{"compound": "Ca3Ti2O7(100) on top of hexagonal CuAlO2(10-10)", "method": "r2SCAN+rVV10 with HSE06 band edges", "band offset VBM(Ca3Ti2O7) − VBM(CuAlO2) [eV]": 0.02, "band offset CBM(Ca3Ti2O7) − CBM(CuAlO2) [eV]": 0.55}
{"compound": "P42/mnm MnF2(100) on I4/mmm Ba2ZrS4(001)", "method": "r2SCAN+rVV10 with HSE06 band edges", "band offset VBM(MnF2) − VBM(Ba2ZrS4) [eV]": -0.89, "band offset CBM(MnF2) − CBM(Ba2ZrS4) [eV]": 2.57}
{"compound": "La2Si2O7(001) on top of trigonal La2O3(0001)", "method": "r2SCAN+rVV10 with HSE06 band edges", "band offset VBM(La2Si2O7) − VBM(La2O3) [eV]": -0.80, "band offset CBM(La2Si2O7) − CBM(La2O3) [eV]": 0.87}
{"compound": "AlN(0001)A on top of K3Bi(0001)", "method": "r2SCAN+rVV10 with HSE06 band edges", "band offset VBM(AlN) − VBM(K3Bi) [eV]": -1.63, "band offset CBM(AlN) − CBM(K3Bi) [eV]": 3.85}
{"compound": "CaMnO3(001) on top of CaCN2(01-12)", "method": "r2SCAN+rVV10 with HSE06 band edges", "band offset VBM(CaMnO3) − VBM(CaCN2) [eV]": -1.51, "band offset CBM(CaMnO3) − CBM(CaCN2) [eV]": -4.46}
{"compound": "Ba5Sb4(001) on top of OsAl2(001)", "method": "r2SCAN+rVV10 with HSE06 band edges", "band offset VBM(Ba5Sb4) − VBM(OsAl2) [eV]": 0.17, "band offset CBM(Ba5Sb4) − CBM(OsAl2) [eV]": -0.15}
{"compound": "La2Zr2O7(110) on top of cubic PbTiO3(110)", "method": "r2SCAN+rVV10 with HSE06 band edges", "band offset VBM(La2Zr2O7) − VBM(PbTiO3) [eV]": -0.77, "band offset CBM(La2Zr2O7) − CBM(PbTiO3) [eV]": 2.07}
{"compound": "ZnGeAs2(110) on top of BeTe(110)", "method": "r2SCAN+rVV10 with dielectric-dependent hybrid r2SCAN band edges", "remark": "not checked against measurements", "band offset VBM(ZnGeAs2) − VBM(BeTe) [eV]": 0.52, "band offset CBM(ZnGeAs2) − CBM(BeTe) [eV]": -1.23}